Computed values

ordered Li0.25Na0.75I (No. 121) was studied in r²SCAN, where its cell volume per atom equals 41.3 Å^3/atom.
ordered Zr2.5Ti0.5Sn (No. 139) was studied in r²SCAN, where its cell volume per atom equals 21.6 Å^3/atom.
V3PdCu (No. 107) was studied in LDA, where its cell volume per atom equals 12.6 Å^3/atom.
Mg2NbO3 (No. 12) was studied in CHGNet 0.3.0 (machine-learned potential), where its cell volume per atom equals 10.1 Å^3/atom.